{"formula": "cubic ZnCuScMg", "sg": "F-43m, No. 216", "xc": "DFT-PBEsol", "density of states within about 0.2 eV of the Fermi level [states/eV per atom]": 0.529, "mean Fermi velocity [10⁵ m/s]": 5.310, "shear modulus (Hill average) [GPa]": 45.40, "Young's modulus (Hill average) [GPa]": 114.9, "elastic constant C11 [GPa]": 114.2, "elastic constant C12 [GPa]": 65.04}